Computed values

Sr2MnZrO6 in Fm-3m by HSE06 -> calculated direct band gap 3.36 eV
LiAu₂F₈ in C2/m, monoclinic by r2SCAN+rVV10 -> magnetic moment per atom 0.0 μ_B/atom
Y₂ZnSb in Amm2, orthorhombic by r2SCAN+rVV10 (remark: metallic, and in good metals electrons carry most of the heat) -> charge-carrier thermal conductivity LσT at 300 K calculated with r²SCAN 17 W m-1 K-1, bulk/shear modulus ratio 1.59, longitudinal wave velocity 4.73 km s⁻¹, transverse elastic wave velocity vt 2.76 km s⁻¹, mean sound speed 3.06 km s⁻¹, Debye temp. 312 K, minimal lattice thermal conductivity (k_min) 0.67 W m-1 K-1
K₂MnHf₃S₈ in R3m, rhombohedral by r2SCAN+rVV10 -> effective hole mass parallel to the ab plane 1.4 m0
MgNiRhAl in F4̄3m, cubic by r2SCAN -> G 60.9 GPa, tensile modulus 161 GPa, Poisson ratio (ν) 0.33, crystal density 6.70 g/cm³, B 154 GPa, elastic anisotropy index Aᵁ 2.2
WRh₅Pt₂ in I4/mmm, tetragonal by r2SCAN -> first-neighbor distance r(Rh–Rh) 2.66 Å, nearest-neighbour bond length d(W–Rh) 2.66 Å, first-neighbor distance r(Pt–Pt) 2.72 Å
K₃GdF₆ in P2₁/c, monoclinic by r2SCAN -> μ_Gd 6.83 Bohr magnetons
MgIrIn in Fddd, orthorhombic by r2SCAN -> electron occupation of the 5d subshell per iridium atom 8.4, Ir 5d-band center vs. EF (occupied states) -2.52 eV, electron occupation of the 5s subshell per indium atom 1.2, In 5s-band center vs. EF (occupied states) -6.13 eV, electron occupation of the 5p subshell per indium atom 2.4, In 5p-band center vs. EF (occupied states) -3.55 eV
Y₂Au₂Ga₃ in C2/m, monoclinic by r2SCAN -> electron occupation of the 4p subshell per gallium atom 2.4, Ga 4p-band center vs. EF (occupied states) -3.25 eV
Rb₂KNiF₆ in I4/mmm, tetragonal by r2SCAN+U -> magnetic moment per atom 0.1 μ_B/atom
LaPtAuIn in F4̄3m, cubic by r2SCAN -> nearest-neighbour bond length d(Au–In) 3.07 Å, nearest-neighbour bond length d(La–Pt) 3.07 Å, nearest-neighbour bond length d(Pt–In) 3.07 Å
Sr₄CuZnW₂O₁₂ in P4/m, tetragonal by r2SCAN -> me* 0.87 m0